First-principles data

At the r²SCAN+D3(BJ)-ATM level, HfNb$_2$Sn$_2$Zr (space group Fmm2, No. 42) shows an average volume per atom of 20.9 Å3/atom. At the PET-OMat-S+D3(BJ) (machine-learned potential) level, ClHgI$_3$In$_2$Pb (space group Cm, No. 8) shows an average volume per atom of 34.8 Å3/atom. According to r²SCAN, BaPd2InGe (space group P4/nmm) has an average volume per atom of 22.6 Å3/atom. According to r²SCAN+D3(BJ)-ATM, TiPd2Sn (space group I4/mmm) has an average volume per atom of 16.3 Å3/atom. According to r²SCAN, V6CrMo3Al2 (space group I4mm) has an average volume per atom of 14.0 Å3/atom. At the r²SCAN level, PdSi$_3$Sr (space group I4mm, No. 107) shows an average volume per atom of 18.6 Å3/atom. At the PET-OMat-S+D3(BJ) (machine-learned potential) level, Al$_4$Ga$_4$S$_4$SeTe$_3$ (space group P3m1, No. 156) shows an average volume per atom of 24.8 Å3/atom. According to HSE, Cu2SiSeTe2 (space group Cmc21) has an average volume per atom of 24.4 Å3/atom. According to HSE, Mn$_8$Si (space group I4/mmm, No. 139) has an average volume per atom of 10.4 Å3/atom. At the PET-OMAD-S (machine-learned potential) level, Au$_4$GaSc$_2$Zn (space group R$\bar{3}$m, No. 166) shows an average volume per atom of 17.1 Å3/atom. According to r²SCAN, Nb$_3$Ni$_8$Rh$_4$W (space group I4/mmm, No. 139) has an average volume per atom of 12.8 Å3/atom. According to GGA-PBEsol, SmAu2Si2 (space group I4/mmm) has an average volume per atom of 18.6 Å3/atom.